Simulation summary

Calculations on an I atom (bonded to Ti, and to 2 Rh of the surface) of intact adsorbed TiI4 on Rh(111) (clean surface) (at a coverage of 1.01/nm²) with RPBE ΔSCF on r2SCAN+rVV10 geometries (remark: not checked against measurements; partly dissociated, with a bond stretched by over 18%; at best metastable, as a reacted form is lower) yield a core-level I 3d5/2 binding-energy shift (relative to I bonded to Ti in gaseous titanium tetraiodide, after adding the adsorbate-free surface's work function) of -1.24 eV.
Calculations on an I atom (in I3Ti; bonded to Ti) of reacted TiI4 (split into I3Ti (on Hf and O) and I (on Hf)) on pristine monoclinic HfO2(-111) (at a coverage of 0.76/nm²) with r2SCAN ΔSCF on r2SCAN+rVV10 geometries (remark: not checked against measurements; other products may be lower) yield a core-level I 3d5/2 binding-energy shift (relative to I bonded to Ti in gaseous titanium tetraiodide) of -2.02 eV, an initial-state part of the I 3d5/2 shift (relative to I bonded to Ti in gaseous titanium tetraiodide) of -1.06 eV and a final-state (screening) part of the I 3d5/2 shift (relative to I bonded to Ti in gaseous titanium tetraiodide) of -0.96 eV.
Calculations on an I atom (bonded to H, and to Ru of the surface) of intact adsorbed HI on Ru(0001) surface with a 1/4 ML p(2×2) oxygen adlayer in hcp hollow sites (at a coverage of 0.99/nm²) with RPBE ΔSCF on r2SCAN+rVV10 geometries (remark: not checked against measurements; at best metastable, as a reacted form is lower) yield a core-level I 3d5/2 binding-energy shift (relative to I bonded to H in gaseous HI, after adding the adsorbate-free surface's work function) of -1.80 eV.
Calculations on an I atom (bonded to Si, and to Al of the surface; one of 2 alike) of intact adsorbed SiH2I2 on bare Al(111) (coverage 0.91 per nm²) with PBEsol ΔSCF on r2SCAN+rVV10 geometries (remark: not checked against measurements) yield a core-level I 3d5/2 binding-energy shift (relative to I bonded to Si in gaseous SiH2I2, after adding the adsorbate-free surface's work function) of -3.05 eV.
Calculations on an I atom (in H2ISi; bonded to Si, and to Al of the surface) of reacted SiH2I2 (split into H2ISi (on Al and N) and I (on Al)) on clean AlN(10-10) surface (at a coverage of 1.08/nm²) with HSE06 ΔSCF on r2SCAN+rVV10 geometries (remark: not checked against measurements; other products may be lower) yield a core-level I 3d5/2 binding-energy shift (relative to I bonded to Si in gaseous SiH2I2) of -1.36 eV.